DFT (PBE) predicts that CrAlB$_3$ (chromium aluminum boride) in Cm (-3% (001) biaxial strain, out-of-plane dimension fixed) (remark: doubtful) has an average DOS within approximately ±0.2 eV of the Fermi level of 0.165 states/eV per atom.
DFT (PBEsol) gives La$_2$ScTiO$_6$ (lanthanum scandium titanium oxide) in P4/mmm (under an applied pressure of 6 GPa) an average DOS within approximately ±0.2 eV of the Fermi level of 0.458 states/eV per atom.
WC gives AgMgGa2Ge2 in P3m1 an average DOS within approximately ±0.2 eV of the Fermi level of 0.365 states/eV per atom.
revPBE gives MnCoB$_2$ (manganese cobalt boride) in Pmn2$_1$ an average DOS within approximately ±0.2 eV of the Fermi level of 0.495 states/eV per atom, a spin polarisation in the vicinity of the Fermi level of -46.84 % and a maximum local spin moment of 1.773 μB.
rSCAN predicts that intermetallic SrCaFe$_2$Bi$_4$ in P4mm (remark: not the ground state; doubtful) has an average DOS within approximately ±0.2 eV of the Fermi level of 0.680 states/eV per atom.
DFT (LDA) gives Cr3MnSi4 in R3 (+1.6% biaxial strain in the (0001) plane, other dimensions held) an average DOS within approximately ±0.2 eV of the Fermi level of 1.105 states/eV per atom, a spin polarisation in the vicinity of the Fermi level of 6.27 %, a strain-induced change in total energy of 8.944 meV/atom and a half-trace of the in-plane stress tensor (compression negative) of 8.095 GPa.
revPBE predicts that GeNiPdSi in Pmn2$_1$ (+0.5% (100) biaxial strain) has an average DOS within approximately ±0.2 eV of the Fermi level of 0.331 states/eV per atom, a strain-induced change in total energy of 0.218 meV/atom and a half-trace of the in-plane stress tensor (compression negative) of 0.426 GPa.
rSCAN predicts that intermetallic LiMg$_2$Pd in Fm$\bar{3}$m has an average DOS within approximately ±0.2 eV of the Fermi level of 0.376 states/eV per atom and a Fermi-surface average of v$_F$ of 8.865 10⁵ m/s.
DFT (PBEsol) predicts that Sr$_2$TiRuO$_6$ (strontium titanium ruthenium oxide) in I4/m (remark: doubtful: the run may have ended in a false, metastable or unconverged electronic or spin state) has an average DOS within approximately ±0.2 eV of the Fermi level of 0.547 states/eV per atom and a maximum local spin moment of 0.016 μB.
DFT (PBEsol) gives HfPtGe (hafnium platinum germanide) in P$\bar{6}$2m (under an applied pressure of 2 GPa) an average DOS within approximately ±0.2 eV of the Fermi level of 0.339 states/eV per atom.
DFT (PBE) predicts that LaTiAl$_2$O$_6$ (lanthanum titanium aluminum oxide) in R32 has an average DOS within approximately ±0.2 eV of the Fermi level of 0.302 states/eV per atom, a spin polarisation in the vicinity of the Fermi level of 100 % and a maximum local spin moment of 0.741 μB.
DFT (r2SCAN) gives NdSe (neodymium monoselenide) in Fm$\bar{3}$m (at the lattice parameters of NdTe) (remark: doubtful) an average DOS within approximately ±0.2 eV of the Fermi level of 6.767 states/eV per atom.
DFT (PBE) gives ζ′-Au$_5$Sn (-2.25% (0001) biaxial strain, out-of-plane dimension fixed) an average DOS within approximately ±0.2 eV of the Fermi level of 0.246 states/eV per atom and a half-trace of the in-plane stress tensor (compression negative) of -6.888 GPa.
DFT (r2SCAN) predicts that CuZn$_2$O$_3$ (copper zinc oxide) in P3m1 has an average DOS within approximately ±0.2 eV of the Fermi level of 0.514 states/eV per atom.
WC predicts that RuLiGa2 in Fm-3m has an average DOS within approximately ±0.2 eV of the Fermi level of 0.409 states/eV per atom and a Fermi-surface average of v$_F$ of 7.193 10⁵ m/s.
DFT (r2SCAN) predicts that intermetallic Nb$_2$Mo$_4$IrPt in Pm (uniaxial [010] strain of -1.6%) has an average DOS within approximately ±0.2 eV of the Fermi level of 1.002 states/eV per atom, a strain-induced change in total energy of 5.693 meV/atom and a stress along the uniaxial loading direction (positive for tension) of -7.067 GPa.
DFT (r2SCAN) gives tetragonal SRO in I4/mcm (+0.5% (110) biaxial strain) an average DOS within approximately ±0.2 eV of the Fermi level of 0.261 states/eV per atom, a spin polarisation in the vicinity of the Fermi level of -84.49 %, a maximum local spin moment of 1.436 μB, a strain-induced change in total energy of 0.669 meV/atom and a half-trace of the in-plane stress tensor (compression negative) of 1.939 GPa. Measurements on unstrained SrRuO3 (perovskite, Pnma) find an ordered moment of 1.4 μB (for Ru, neutron diffraction).
DFT (PBE) gives InNbS$_4$ (indium niobium sulfide) in P$\bar{6}$m2 an average DOS within approximately ±0.2 eV of the Fermi level of 0.973 states/eV per atom.
DFT (PBE) predicts that Ta$_4$NbC$_5$ (tantalum niobium carbide) in R$\bar{3}$m (uniaxial [0001] strain of -3%) has an average DOS within approximately ±0.2 eV of the Fermi level of 0.356 states/eV per atom, a strain-induced change in total energy of 14.30 meV/atom and a stress along the uniaxial loading direction (positive for tension) of -13.65 GPa.
DFT (PBEsol) predicts that Ge$_3$Ni$_4$Si in Pm (under uniaxial strain of +2% in the [010] direction, other dimensions fixed) has an average DOS within approximately ±0.2 eV of the Fermi level of 0.299 states/eV per atom and a stress along the uniaxial loading direction (positive for tension) of 4.147 GPa.
DFT (LDA) predicts that C$_2$MoSi in P3m1 has an average DOS within approximately ±0.2 eV of the Fermi level of 0.418 states/eV per atom.
DFT (PBE) predicts that WGeSi in I4mm (+2% biaxial strain in the (001) plane, other dimensions held) has an average DOS within approximately ±0.2 eV of the Fermi level of 0.174 states/eV per atom, a Fermi-surface average of v$_F$ of 4.529 10⁵ m/s, a strain-induced change in total energy of 16.51 meV/atom and a half-trace of the in-plane stress tensor (compression negative) of 8.765 GPa.
PBE+SOC gives Zr3Sn in Fm-3m an average DOS within approximately ±0.2 eV of the Fermi level of 1.446 states/eV per atom and a Fermi-surface average of v$_F$ of 2.238 10⁵ m/s.
DFT (PBEsol) gives ZrNbN$_2$ (zirconium niobium nitride) in P$\bar{3}$m1 an average DOS within approximately ±0.2 eV of the Fermi level of 0.495 states/eV per atom and a Fermi-surface average of v$_F$ of 4.055 10⁵ m/s.
DFT (PBEsol) predicts that VMoN$_2$ (vanadium molybdenum nitride) in P4/mmm (under an applied pressure of 9 GPa) has an average DOS within approximately ±0.2 eV of the Fermi level of 0.776 states/eV per atom and a spin polarisation in the vicinity of the Fermi level of 13.00 %.
DFT (r2SCAN) predicts that GeMg$_2$S$_4$Zn in P4mm has an average DOS within approximately ±0.2 eV of the Fermi level of 0.034 states/eV per atom.
PBE+U predicts that BaCoNiO$_5$Sr in Pmmm (under an applied pressure of 8 GPa) (remark: doubtful: the run may have ended in a false, metastable or unconverged electronic or spin state) has an average DOS within approximately ±0.2 eV of the Fermi level of 0.404 states/eV per atom, a spin polarisation in the vicinity of the Fermi level of -77.82 % and a maximum local spin moment of 3.154 μB.
WC gives Ti5RuAlC3 in R3m (+3% uniaxial strain along [0001]) an average DOS within approximately ±0.2 eV of the Fermi level of 0.460 states/eV per atom.
optB88-vdW gives intermetallic NaPb in Pm$\bar{3}$m an average DOS within approximately ±0.2 eV of the Fermi level of 0.456 states/eV per atom, a Fermi-surface average of v$_F$ of 10.94 10⁵ m/s and an E − E(P4/mmm) of -3.71 meV/atom.
DFT (PBE) predicts that Mn$_2$ZnTe$_3$ (manganese zinc telluride) in P$\bar{3}$m1 has an average DOS within approximately ±0.2 eV of the Fermi level of 0.447 states/eV per atom, a spin polarisation in the vicinity of the Fermi level of 11.04 % and a maximum local spin moment of 4.173 μB.
LAK gives HfSi (hafnium monosilicide) in Cmmm (at the lattice parameters of TiSi) an average DOS within approximately ±0.2 eV of the Fermi level of 0.300 states/eV per atom and a Fermi-surface average of v$_F$ of 7.148 10⁵ m/s.
SCAN gives intermetallic NbTi in Pm$\bar{3}$m (at the lattice parameters of NbRu) an average DOS within approximately ±0.2 eV of the Fermi level of 1.661 states/eV per atom and a Fermi-surface average of v$_F$ of 4.507 10⁵ m/s.